Computed values

Compound, Case, Method, Remark, "Infrared intensity (per cell, field normal to the surface) [km/mol]"
OH-terminated α-cristobalite SiO2(101) with 4.9 single Si-OH groups per nm², "band of the symmetric C-H stretch of CH2 bonded to two C (2 modes per cell) at the reacting site after the step O-H* + SiMe3(NC4H8) → O-SiMe2(NC4H8)* + CH4, lateral cell size 1.6 nm²", rev-vdW-DF2, not checked against measurements; the product may have lower forms, 4.1